Computed values

1. Al₂Pd₆P (P6̄2m, hexagonal): r²SCAN plasma energy 4.31 eV, RMS Fermi velocity 5.51 ×10⁵ m/s, product of electrical resistivity ρ and carrier mean free path λ 16.1 ×10⁻¹⁶ Ω m², minimum plasma frequency 3.73 eV, maximum plasma frequency 5.30 eV, ρ_0λ along the best axis 11.3 ×10⁻¹⁶ Ω m²
2. Rh₂NiS₄ (Imma, orthorhombic): r²SCAN plasma energy 3.26 eV, RMS Fermi velocity 3.83 ×10⁵ m/s, product of electrical resistivity ρ and carrier mean free path λ 19.5 ×10⁻¹⁶ Ω m², minimum plasma frequency 2.83 eV, maximum plasma frequency 3.55 eV, ρ_0λ along the best axis 16.8 ×10⁻¹⁶ Ω m²
3. AlPdScLi (F4̄3m, cubic): r²SCAN plasma energy 4.02 eV, RMS Fermi velocity 3.64 ×10⁵ m/s, product of electrical resistivity ρ and carrier mean free path λ 11.6 ×10⁻¹⁶ Ω m²
4. CuRh₅Y₂Si₂ (P4/mbm, tetragonal): r²SCAN plasma energy 3.03 eV, RMS Fermi velocity 3.79 ×10⁵ m/s, product of electrical resistivity ρ and carrier mean free path λ 22.4 ×10⁻¹⁶ Ω m², minimum plasma frequency 2.50 eV, maximum plasma frequency 3.88 eV, ρ_0λ along the best axis 14.3 ×10⁻¹⁶ Ω m²
5. TlHgSc₂ (Fm3̄m, cubic): r²SCAN plasma energy 3.98 eV, RMS Fermi velocity 5.21 ×10⁵ m/s, product of electrical resistivity ρ and carrier mean free path λ 19.2 ×10⁻¹⁶ Ω m², degree of transport spin polarisation -53 %
6. Hg₂Ag₂I₃ (C2/m, monoclinic): r2SCAN+rVV10 plasma energy 2.26 eV, RMS Fermi velocity 7.62 ×10⁵ m/s, product of electrical resistivity ρ and carrier mean free path λ 75.7 ×10⁻¹⁶ Ω m², minimum plasma frequency 0.74 eV, maximum plasma frequency 3.04 eV, ρ_0λ along the best axis 44.3 ×10⁻¹⁶ Ω m²
7. Ga₃MgSc₄ (R3̄m, rhombohedral): r²SCAN plasma energy 3.24 eV, RMS Fermi velocity 3.91 ×10⁵ m/s, product of electrical resistivity ρ and carrier mean free path λ 20.5 ×10⁻¹⁶ Ω m², minimum plasma frequency 2.97 eV, maximum plasma frequency 3.36 eV, ρ_0λ along the best axis 18.9 ×10⁻¹⁶ Ω m²
8. TaNbW2S8 (Pmm2): r2SCAN+rVV10 plasma energy 2.11 eV, RMS Fermi velocity 3.00 ×10⁵ m/s, product of electrical resistivity ρ and carrier mean free path λ 33.8 ×10⁻¹⁶ Ω m², minimum plasma frequency 0.45 eV, maximum plasma frequency 2.92 eV, ρ_0λ along the best axis 17.5 ×10⁻¹⁶ Ω m²
9. Ag₃CuMg₄ (P4/mmm, tetragonal): r²SCAN plasma energy 8.08 eV, RMS Fermi velocity 12.6 ×10⁵ m/s, product of electrical resistivity ρ and carrier mean free path λ 9.80 ×10⁻¹⁶ Ω m², minimum plasma frequency 7.98 eV, maximum plasma frequency 8.13 eV, ρ_0λ along the best axis 9.44 ×10⁻¹⁶ Ω m²
10. CuRh₅La₈ (I4̄, tetragonal): r²SCAN plasma energy 1.44 eV, RMS Fermi velocity 3.13 ×10⁵ m/s, product of electrical resistivity ρ and carrier mean free path λ 83.8 ×10⁻¹⁶ Ω m², minimum plasma frequency 1.30 eV, maximum plasma frequency 1.51 eV, ρ_0λ along the best axis 78.5 ×10⁻¹⁶ Ω m²
11. Al₃Zn₂La₂ (C2/m, monoclinic): r²SCAN plasma energy 3.53 eV, RMS Fermi velocity 4.92 ×10⁵ m/s, product of electrical resistivity ρ and carrier mean free path λ 21.0 ×10⁻¹⁶ Ω m², minimum plasma frequency 3.23 eV, maximum plasma frequency 3.71 eV, ρ_0λ along the best axis 18.9 ×10⁻¹⁶ Ω m²
12. SmPdSi (Pnma): r²SCAN plasma energy 3.62 eV, RMS Fermi velocity 4.13 ×10⁵ m/s, product of electrical resistivity ρ and carrier mean free path λ 16.6 ×10⁻¹⁶ Ω m², minimum plasma frequency 3.16 eV, maximum plasma frequency 4.40 eV, ρ_0λ along the best axis 10.8 ×10⁻¹⁶ Ω m²
13. Pt₂CeGeSi (P4/nmm, tetragonal): r²SCAN plasma energy 3.61 eV, RMS Fermi velocity 3.86 ×10⁵ m/s, product of electrical resistivity ρ and carrier mean free path λ 16.6 ×10⁻¹⁶ Ω m², minimum plasma frequency 2.02 eV, maximum plasma frequency 4.18 eV, ρ_0λ along the best axis 12.8 ×10⁻¹⁶ Ω m²
14. CrAgO₄ (Cmcm, orthorhombic): r²SCAN plasma energy 0.29 eV, RMS Fermi velocity 1.03 ×10⁵ m/s, product of electrical resistivity ρ and carrier mean free path λ 640 ×10⁻¹⁶ Ω m², minimum plasma frequency 0.20 eV, maximum plasma frequency 0.36 eV, ρ_0λ along the best axis 447 ×10⁻¹⁶ Ω m²
15. SrRhGe2 (Cmcm): r²SCAN plasma energy 4.51 eV, RMS Fermi velocity 5.99 ×10⁵ m/s, product of electrical resistivity ρ and carrier mean free path λ 15.2 ×10⁻¹⁶ Ω m², minimum plasma frequency 3.21 eV, maximum plasma frequency 5.61 eV, ρ_0λ along the best axis 9.92 ×10⁻¹⁶ Ω m²
16. Ga₅Mn₂Ta (I4/mmm, tetragonal): r²SCAN plasma energy 3.68 eV, RMS Fermi velocity 4.32 ×10⁵ m/s, product of electrical resistivity ρ and carrier mean free path λ 16.9 ×10⁻¹⁶ Ω m², minimum plasma frequency 3.26 eV, maximum plasma frequency 3.87 eV, ρ_0λ along the best axis 15.1 ×10⁻¹⁶ Ω m²
17. PdIrCaGe₂ (I4̄m2, tetragonal): r²SCAN plasma energy 4.23 eV, RMS Fermi velocity 4.76 ×10⁵ m/s, product of electrical resistivity ρ and carrier mean free path λ 14.1 ×10⁻¹⁶ Ω m², minimum plasma frequency 4.00 eV, maximum plasma frequency 4.34 eV, ρ_0λ along the best axis 12.6 ×10⁻¹⁶ Ω m²
18. Pd₉SrSb₂ (I4₁/amd, tetragonal): r²SCAN plasma energy 3.10 eV, RMS Fermi velocity 4.07 ×10⁵ m/s, product of electrical resistivity ρ and carrier mean free path λ 23.2 ×10⁻¹⁶ Ω m², minimum plasma frequency 2.51 eV, maximum plasma frequency 4.02 eV, ρ_0λ along the best axis 14.8 ×10⁻¹⁶ Ω m²
19. B2 RuTa: r²SCAN plasma energy 6.41 eV, RMS Fermi velocity 5.01 ×10⁵ m/s, product of electrical resistivity ρ and carrier mean free path λ 6.45 ×10⁻¹⁶ Ω m², degree of transport spin polarisation 33 %
20. Al₈Zr₃Sc (P3m1, trigonal): r²SCAN plasma energy 2.42 eV, RMS Fermi velocity 2.97 ×10⁵ m/s, product of electrical resistivity ρ and carrier mean free path λ 27.0 ×10⁻¹⁶ Ω m², minimum plasma frequency 2.42 eV, maximum plasma frequency 2.43 eV, ρ_0λ along the best axis 25.9 ×10⁻¹⁶ Ω m²
21. kojonenite (SnPd₇Te₂): r²SCAN plasma energy 4.30 eV, RMS Fermi velocity 5.35 ×10⁵ m/s, product of electrical resistivity ρ and carrier mean free path λ 14.9 ×10⁻¹⁶ Ω m², minimum plasma frequency 3.54 eV, maximum plasma frequency 4.63 eV, ρ_0λ along the best axis 12.4 ×10⁻¹⁶ Ω m²
22. ZnCo₄Nb (F4̄3m, cubic): r²SCAN plasma energy 3.63 eV, RMS Fermi velocity 2.33 ×10⁵ m/s, product of electrical resistivity ρ and carrier mean free path λ 9.48 ×10⁻¹⁶ Ω m², degree of transport spin polarisation 9 %
23. ordered SrHf₀.₅Zr₀.₅As₂ (P2/m, monoclinic): r²SCAN plasma energy 1.63 eV, RMS Fermi velocity 4.93 ×10⁵ m/s, product of electrical resistivity ρ and carrier mean free path λ 94.9 ×10⁻¹⁶ Ω m², minimum plasma frequency 1.41 eV, maximum plasma frequency 1.80 eV, ρ_0λ along the best axis 79.7 ×10⁻¹⁶ Ω m²
24. C36 TiCr2 (P63/mmc): r²SCAN plasma energy 3.32 eV, RMS Fermi velocity 3.25 ×10⁵ m/s, product of electrical resistivity ρ and carrier mean free path λ 16.4 ×10⁻¹⁶ Ω m², minimum plasma frequency 2.86 eV, maximum plasma frequency 3.53 eV, ρ_0λ along the best axis 15.6 ×10⁻¹⁶ Ω m²